TiHfW2N4 (#25) by LDA => computed Eg 0.0 eV
CaCoMnGe2 (#119), +1% (001) biaxial strain by PBEsol => lowest Γ-point phonon frequency excluding acoustic modes (imaginary reported as negative) 115.5 cm^-1
InGa4As2Sb3 (Imm2), +2% biaxial strain in the (001) plane by HSE06 => computed min. direct gap 0.355 eV, E(ε) − E(0) 6.328 meV per atom, average of the two in-plane principal stresses (tension taken as positive) 1.804 GPa
Na2YKI5Br (P1) by revM06 => computed min. direct gap 6.275 eV
RbCrS2 (R3m) by LDA => maximum local spin moment 2.759 Bohr magnetons
Hg4OTe3 (#156) by LDA => atomic volume 29 A^3/atom
Sc4Nb3Se (Cmmm) by r2SCAN+SOC => formation energy per atom 0.2 eV per atom
ordered Si1.5Ge1.5N4 (#9) by DD-PBE0 => computed Eg 5.6 eV
IrPdCuGa (#216) by LDA => atomic volume 13 A^3/atom
Zn3Al (#12), +2% (010) biaxial strain, out-of-plane dimension fixed by r2SCAN+D4 (remark: doubtful) => E(ε) − E(0) 7.979 meV per atom
calcium hexafluoroplumbate (#225) by PBEsol (remark: without LO-TO splitting) => highest Γ-point phonon frequency 560 cm^-1
Sr5MgS6 (C2/m) by PBEsol => lowest Γ-point phonon frequency excluding acoustic modes (imaginary reported as negative) 96.40 cm^-1, mean electronic dielectric constant ε∞ 5.025, orientationally averaged refractive index in the long-wavelength limit 2.242